1. melt-quenched amorphous As50Sn10Sb7Te33: r2SCAN+rVV10 (remark: a learned potential made the glass; its conductivities tend to be high) Cahill-Watson-Pohl minimum thermal conductivity at T = 300 K 0.30 W/m·K, high-temperature limit of the Cahill-Pohl minimum thermal conductivity 0.30 W/m·K, P-wave velocity V_P 2.49 km/s, v_T 1.38 km/s
2. melt-quenched amorphous Sn15Ge12Se73: r2SCAN+rVV10 (remark: a learned potential made the glass; this method failed its lab check; its conductivities tend to be low) harmonic (Allen-Feldman) thermal conductivity at 600 K 0.141 W/m·K
3. amorphous Ge15Sb11Te46Se28: r2SCAN with HSE06's shift (remark: a learned potential made the glass; this method failed a lab check: Tauc gap, between like materials) theoretical E_Tauc 0.859 eV
4. melt-quenched amorphous 88.2SiO2-9.2SrO-2.6Al2O3 (mol%): hybrid DFT (HSE06) (remark: a learned potential made the glass) theoretical gap with tail states 5.732 eV